DFT-PBEsol gives a neutral Co-on-Fe antisite defect (Co_{Fe}) in MnFe₂Co₂Ni₇ (P4̄m2, No. 115) (48-atom cell, μ_i = μ_i(pure element)) a formation energy of 0.33 eV.
rev-vdW-DF2 gives a neutral vacant Mo site (Vac_{Mo}) in TiMoS₃Se (R3m, No. 160) (24-atom cell, μ_i = μ_i(pure element)) a formation energy of 5.39 eV.
DFT-r2SCAN predicts that a neutral vacant Hf site (Vac_{Hf}) (next to 2 Ga, 2 Hf and 10 Zn) in Hf₂Zn₃Ga (Pmm2, No. 25) (36-atom cell, μ_i = μ_i(pure element)) has a formation energy of 2.65 eV.
DFT-HSE06 predicts that Au₂GeSb (100) (Pmmn, No. 59) (film thickness 12.5 Å) has a calculated band gap of 0.00 eV.